Calculated properties

- Nb monomer at an A step (square microfacet) on Ag(111): r²SCAN+rVV10 (remark: the adatom is metastable, as it's lower once it enters or rearranges the surface) distance to the nearest Ag atom (at the step's foot) 2.82 Å, Bader charge (at the step's foot) 0.70 e, magnitude of its Hirshfeld spin moment (at the step's foot) 3.05 μB